DFT results

Task: estimate the r²SCAN+rVV10 result for Pb substituting for S in free-standing monolayer 2H-WS2 (remark: not checked against measurements).
Answer: formation energy when neutral (from fcc Pb and α-S) 3.24 eV

Task: estimate the HSE06 result for (Mo_WV_Se) pair in suspended monolayer 2H-WSe2 (remark: not checked against measurements).
Answer: formation energy when neutral (from bcc Mo, bcc W and solid Se) 2.56 eV

Task: estimate the HSE06 result for Se vacancy filled by N2 in a freestanding 2H-MoSe2 monolayer (remark: the same atoms are lower as another defect; not checked against measurements).
Answer: formation enthalpy of the neutral defect with respect to N2(g) and Se(s) 3.51 eV

Task: estimate the rev-vdW-DF2 result for freestanding monolayer h-BN with O2 at the N site (remark: a lower bound, as the guest's own compounds aren't counted; not checked against measurements).
Answer: E_f (q = 0, B-rich, μ_O from O2 gas) -3.92 eV and E_f (q = 0, N-rich, μ_O from O2 gas) -1.37 eV

Q: What does HSE06 give for a vacant sulfur site in free-standing monolayer MoS2 (2H polytype) with both in-plane lattice constants expanded by 2% (remark: not checked against measurements)?
A: The ΔH_f for q = 0 with α-S as the reservoir is 3.21 eV, the neutral defect formation energy (Mo-rich) is 1.76 eV and the neutral defect formation energy (S-rich) is 3.21 eV.

Task: estimate the HSE06 result for N on Mo's site in free-standing monolayer MoSi2N4 (remark: not checked against measurements).
Answer: formation energy when neutral (from N2 gas and bcc Mo) 10.91 eV

Q: What does r²SCAN+rVV10 give for Te substitutional at the S site of freestanding single-layer 1T-ZrS2 (remark: not checked against measurements)?
A: The E_f^0 referenced to solid tellurium and α-sulfur is 1.20 eV.

Q: What does r²SCAN+rVV10 give for In substitutional at the Bi site of freestanding single-layer BiOCl (remark: not checked against measurements)?
A: The ΔH_f for q = 0 with solid In and solid Bi as reservoirs is -0.27 eV.

Q: What does r²SCAN+rVV10 give for Ni substitutional at the Pt site of freestanding single-layer 1T-PtSe2 (remark: a lower bound, as the guest's own compounds aren't counted; not checked against measurements)?
A: The formation energy of the neutral defect, Pt-rich, relative to face-centred cubic Ni is 0.53 eV and the formation energy of the neutral defect, Se-rich, relative to face-centred cubic Ni is -0.54 eV.

Q: What does r²SCAN+rVV10 give for a vacancy of Se beside a vacancy of Se across the layer in free-standing monolayer GeSe (puckered) (remark: the same atoms are lower as another defect; not checked against measurements)?
A: The E_f(q = 0), referenced to bulk Se is 3.35 eV, the neutral defect formation energy (Ge-rich) is 3.01 eV and the neutral defect formation energy (Se-rich) is 3.35 eV.

Q: What does rev-vdW-DF2 give for S-for-Mo substitution in a suspended 2H Janus MoSSe monolayer (remark: not checked against measurements)?
A: The formation energy when neutral (from α-S and bcc Mo) is 5.43 eV.

Q: What does r²SCAN+rVV10 give for an adsorbed Cl adatom on a free-standing pentagonal PdS2 sheet one layer thick (remark: not checked against measurements)?
A: The neutral-state formation energy with gaseous Cl2 as the reference phase is -0.14 eV.